compound & space group & case & theory & remark & result \\
\hline
bimolecular gas-phase exchange CoCl$_{2}$ + Si$_{2}$H$_{6}$ → CoHCl + SiH$_{3}$SiH$_{2}$Cl & - & - & r²SCAN-D4//ωB97X-D3(BJ) & not checked against measurements; the saddle lies below the separated products & H(TS) − H(separated reactants) at 298 K on the quartet path 30.8 kJ/mol \\
in-plane Se_S + V_S pair in a suspended 2H-MoS$_{2}$ monolayer & - & - & rev-vdW-DF2 & such values missed their lab check & trap level E$_{t}$ − E$_{v}$ (0/-) 1.59 eV; trap depth E$_{c}$ − E$_{t}$ (0/-) 0.14 eV; (0/-1) charge transition level relative to the vacuum level -4.57 eV \\
one Nb atom on free-standing monolayer 1T-ZrS2 with two S vacancies, one in each face and as close as they can be & - & at the transition state for passing through & r²SCAN+rVV10 & - & normal distance to the central plane of the 2D layer 0.18 Å; Q$_{B}$(Nb) 0.72 e; closest Nb–S distance 2.44 Å; closest Nb–Zr distance 2.91 Å; ΔE$_{def}$(sheet) 1.58 eV \\
amorphous InGaZnO4 with 6.9 OH per nm² & - & band of the bend of OH bonded to Ga and Mo (the higher in wavenumber of 2 such; one mode per cell) at the reacting site after the step O-H* + MoO2Cl2 → O-MoO2Cl* + HCl, 1.2 nm² cell & r²SCAN+rVV10 & not checked against measurements; one small patch, and a learned potential made the glass; the product may have lower forms & IR intensity per cell with the field normal to the surface 14 km/mol \\
cubic AlOs & Pm-3m & Pd diffusion via vacancies, substitutional on the Os site, paired with V_Os & r²SCAN & not checked against measurements & binding energy of the solute–vacancy pair (positive values mean binding) 0.22 eV \\
H$_{2}$* dissociation to 2 H* on RhAl(110) (Al/Rh termination, 4.9 I/nm² precoverage) & - & in-plane cell area 1.01 nm² & harmonic transition-state theory on rev-vdW-DF2 & this method missed its lab check on clean surfaces' barriers & log10 of the forward rate constant in s⁻¹ at 200 °C 13.0; log10 of the forward rate constant in s⁻¹ at 300 °C 13.1; log10 of the forward rate constant in s⁻¹ at 400 °C 13.1; log10 of the reverse reaction rate per site in s⁻¹ at unit coverages and 300 °C 8.7; log₁₀ of the reaction probability per gas-surface collision at 300 °C, without blocking by the layer -0.9 \\
the aqueous oxidation of the Si-Si bond of Si(SiH3)3-SiH3 (a cluster model of silicon) by H2O2 with F⁻ & - & 3 further explicit waters, etchant at 1 mol/L, its parts already together, multistep oxidation & LC-ωPBE-D3(BJ)/SMD//B3LYP-D4 & this method missed its lab check; no saddle was found, so a constrained structure stands in for it & Gibbs free energy change from the isolated reactants to the first transition state, where the silicon–fluorine bond forms and the silicon–silicon bond breaks, at 25 °C 85.3 kJ/mol \\
amorphous Ga-Zn oxide (Ga:Zn = 2:1) & - & Ga atom (bonded to 5 O; 2.48 Å from the defect) at interstitial H (charge +1; as a hydroxyl; nearest metals Ga at 2.5 Å, Ga at 2.6 Å, Ga at 2.7 Å, Zn at 2.9 Å and Ga at 2.9 Å) & r²SCAN & such values missed their lab check; a learned potential made the glass; includes a lasting rearrangement of the glass & C_Q(⁷¹Ga) 10.7 MHz; electric field gradient asymmetry parameter 0.80 \\